Simulation summary

* wurtzite SiGe: DFT-r2SCAN lowest optical phonon at the zone centre (negative if imaginary) 78.53 cm⁻¹
* Y5ScTa2O14 (C2/m): DFT-PBE theoretical smallest direct gap 3.538 eV
* In3GaSbAs3 (Pm), -2.25% biaxial (001) strain at constant perpendicular cell length: WC energy relative to the unstrained cell 13.22 meV/atom, mean in-plane stress, positive in tension -3.228 GPa
* Ga3PAs2 (P3m1): DFT (LDA) (remark: doubtful: it includes the strain energy of another functional's geometry) formation energy -0.33 eV/atom